According to PBE+D3(BJ), P on the Sn site (site 1 of 2) in SnGe4 (Cm) (1 of 6 replaced) (remark: doubtful: it includes the strain energy of another functional's geometry) has a substitution energy E_sub of 0.22 eV.